Calculated properties

[r²SCAN] Sc2Ru2In (Immm, #71): volume = 18.8 Å³/atom
[r²SCAN] Sr4Pt2Al3 (C2/m, #12): volume = 27.9 Å³/atom